orthorhombic Ga₂Ru (space group Fddd, No. 70), biaxially strained by +0.5% in the (001) plane; SevenNet-l3i5 (machine-learned potential); energy relative to the unstrained cell: 0.547 meV/atom; mean in-plane stress, positive in tension: 1.195 GPa
orthorhombic GaIn₃As₂Sb₂ (space group Pmm2, No. 25), -0.5% [010] uniaxial strain; PBEsol; energy relative to the unstrained cell: 0.202 meV/atom; uniaxial stress, positive in tension: -0.287 GPa
In3Ga2P2As3 (space group Imm2), -1.2% biaxial strain in the (010) plane; PBEsol; energy relative to the unstrained cell: 3.058 meV/atom; mean in-plane stress, positive in tension: -1.605 GPa
cubic Ni₇Ta (space group Fm-3m, No. 225), +3% [110] uniaxial strain; EAM (force field); energy relative to the unstrained cell: 6.812 meV/atom; uniaxial stress, positive in tension: 5.908 GPa
α-PbO2-type GeO₂, biaxially strained by -2% in the (010) plane; r2SCAN; energy relative to the unstrained cell: 12.07 meV/atom; mean in-plane stress, positive in tension: -10.23 GPa
tetragonal AlPt₈ (space group I4/mmm, No. 139), [001] axis strained by -3%, remaining dimensions unchanged; GFN1-xTB (tight binding); energy relative to the unstrained cell: 10.29 meV/atom; uniaxial stress, positive in tension: -7.133 GPa
monoclinic Ni₃Co₃Ge₂Si₄ (space group Pm, No. 6), +2.25% [100]/[010] shear strain; MACE-MPA-0 (machine-learned potential); energy relative to the unstrained cell: 1.744 meV/atom; shear stress: 2.077 GPa
Sn4SSe3 (space group C2/m), -1.6% uniaxial strain along [001]; PBEsol; energy relative to the unstrained cell: 1.312 meV/atom; uniaxial stress, positive in tension: -0.929 GPa
trigonal ordered Mg₀.₅Zn₀.₅O (space group P3m1, No. 156), -3% [11-20] uniaxial strain; rigid-ion Morse (force field); energy relative to the unstrained cell: 3.294 meV/atom; uniaxial stress, positive in tension: -3.048 GPa
ScPb2TaO6 (space group P4/mbm), -1% uniaxial strain along [100]; SevenNet-0 (machine-learned potential); energy relative to the unstrained cell: 0.773 meV/atom; uniaxial stress, positive in tension: -1.804 GPa
rhombohedral ZnAu₂PdY₄ (space group R-3m, No. 166), [11-20] axis strained by +2%, remaining dimensions unchanged; PET-OMat-S (machine-learned potential); energy relative to the unstrained cell: 3.198 meV/atom; uniaxial stress, positive in tension: 2.200 GPa
tetragonal La₄O₃ (space group I4/mmm, No. 139), biaxially strained by -0.5% in the (001) plane; SevenNet-0 (machine-learned potential); energy relative to the unstrained cell: 0.550 meV/atom; mean in-plane stress, positive in tension: -0.903 GPa
Bi₂O₂ClBr, two-dimensional crystal, strained +2% along both in-plane axes; SevenNet-l3i5+D3(BJ) (machine-learned potential); energy relative to the unstrained cell: 7.349 meV/atom; mean in-plane stress, positive in tension: 2.232 N/m
monoclinic AuInAs₂ (space group C2/m, No. 12), biaxially strained by +0.8% in the (001) plane; PET-OMat-S (machine-learned potential); energy relative to the unstrained cell: 0.883 meV/atom; mean in-plane stress, positive in tension: 0.741 GPa
hexagonal Al₃NiNb₂ (space group P6₃/mmc, No. 194), biaxially strained by +1.2% in the (10-10) plane; MACE-MPA-0 (machine-learned potential); energy relative to the unstrained cell: 4.278 meV/atom; mean in-plane stress, positive in tension: 3.680 GPa
hexagonal SrNaSb (space group P6₃/mmc, No. 194), +1% [1-100] uniaxial strain; rSCAN; energy relative to the unstrained cell: 0.074 meV/atom; uniaxial stress, positive in tension: 0.086 GPa